DFT results

DFT (PBE) run on Na₂ZnSnO₄ in C222₁, orthorhombic finished: calculated E_g (direct) = 1.803 eV
DFT-LDA run on InAlPSb in R3m finished: calculated E_g (direct) = 0.199 eV